Calculated properties

With hybrid DFT (HSE06), we obtain for interstitial B in zinc-blende GaAs (F-43m) (charge -1) (remark: from a small supercell, whose images affect the defect strongly) an interatomic distance r(B–Ga) to the 3rd through 4th closest Ga atoms of 3.21 Å and a B–Ga stretching force constant for the 3rd to 4th nearest Ga atoms of 0.3 eV/Å².